DFT results

DD-PBE0 on HSE06 geometries gives Zn on Si's site next to interstitial Co in diamond cubic Si in Fd-3m (charge 0, spin 1/2, about Cs symmetry) (remark: the ground state is unsure; may be spin-contaminated) a N↑ − N↓ summed over all Co atoms of 1.39 electrons, a N↑ − N↓ summed over all Si atoms of -0.38 electrons and a N↑ − N↓ summed over all Zn atoms of -0.01 electrons.